Simulation summary

the reaction Rh(hfac)(CO)2* + O* → Rh(hfac)(CO)* + CO2* on Rh(211) precovered with 5.6 O per nm² (1.78 nm² cell, hfac: hexafluoroacetylacetonate) was studied in harmonic transition-state theory on RPBE//rev-vdW-DF2 (remark: the layer rearranges into a higher form than its reference, and a lower one may exist; the barrier may be too high, as the path starts above the reactants' lowest state; the barrier may be too low, as DFT didn't follow the whole path; may be too fast, as any rise to the separated fragments isn't counted), where its log10(kf/s⁻¹) at 200 °C, per site at unit coverages equals -11.3, its log10(kf/s⁻¹) at 300 °C, per site at unit coverages equals -7.0 and its log10(kf/s⁻¹) at 400 °C, per site at unit coverages equals -4.1.
Within harmonic transition-state theory on r2SCAN+rVV10//rev-vdW-DF2, the reaction Ru(EtCp)2* → Ru(EtCp)* + (EtCp)* on Ru(10-15) precovered with 1.2 (EtCp) per nm² (1.69 nm² cell) (remark: the same calculation in rev-vdW-DF2 missed its lab check on clean surfaces' barriers; an adsorbate's ring lies on the surface, and has nearly left its metal; an adsorbed state may be short-lived; the barrier may be far too high, as the path may not begin at the reactant's lowest pose; may be too fast, as any rise to the separated fragments isn't counted) is found to have a log10 of the forward rate coefficient in s⁻¹ at 200 °C of 8.7, a log10 of the forward rate coefficient in s⁻¹ at 300 °C of 9.4 and a log10 of the forward rate coefficient in s⁻¹ at 400 °C of 9.9.
Within harmonic transition-state theory on r2SCAN+rVV10//rev-vdW-DF2, the reaction Al(N(CH3)2)(Me-amd)* → Al(Me-amd)* + N(CH3)2* on Al/Cu-terminated θ-CuAl2(101) (Me-amd: N,N'-dimethylacetamidinate) (remark: the same calculation in rev-vdW-DF2 missed its lab check on barriers) is found to have a log10 of the forward rate coefficient in s⁻¹ at 200 °C of 4.9, a log10 of the forward rate coefficient in s⁻¹ at 300 °C of 6.4, a log10 of the forward rate coefficient in s⁻¹ at 400 °C of 7.5 and a log10 of the reverse rate constant in s⁻¹ at 300 °C, per site at unit coverages of 8.1.
Within harmonic transition-state theory on optB88-vdW//rev-vdW-DF2, bond cleavage in HCHO* yielding CH2* and O* on the (111) facet of Ir after preadsorption of 1.9 C5H4Et per nm² (1.61 nm² cell) (remark: the same calculation in rev-vdW-DF2 missed its lab check on clean surfaces' barriers) is found to have a log10 of the forward rate coefficient in s⁻¹ at 200 °C of 3.7, a log10 of the forward rate coefficient in s⁻¹ at 300 °C of 5.4 and a log10 of the forward rate coefficient in s⁻¹ at 400 °C of 6.6.
Within harmonic transition-state theory on rev-vdW-DF2, the dissociation of adsorbed (CH3)3CNH2 into adsorbed CH3C(CH2)(CH3)NH2 and H on NH-precovered Mo(110) (10.7 NH per nm²) (1.12 nm² cell) (remark: this method missed its lab check on clean surfaces' barriers; may be too fast, as any rise to the separated fragments isn't counted) is found to have a log10 of the forward rate coefficient in s⁻¹ at 200 °C of 0.9, a log10 of the forward rate coefficient in s⁻¹ at 300 °C of 2.8, a log10 of the forward rate coefficient in s⁻¹ at 400 °C of 4.2 and a base-10 logarithm of the reaction probability per incident gas molecule at 300 °C, if not blocked by the layer of -9.9.